First-principles data

| crystal | space group | functional | electrons per atom (filled shells, N 2p) | band centre from the Fermi level (filled shells, N 2p) [eV] | electrons per atom (filled shells, Te 5s) | band centre from the Fermi level (filled shells, Te 5s) [eV] | electrons per atom (filled shells, Te 5p) | band centre from the Fermi level (filled shells, Te 5p) [eV] |
|---|---|---|---|---|---|---|---|---|
| La3PtNTe | P21/m, No. 11 | r²SCAN+rVV10 | 3.8 | -2.58 | 1.7 | -11.53 | 4.6 | -3.18 |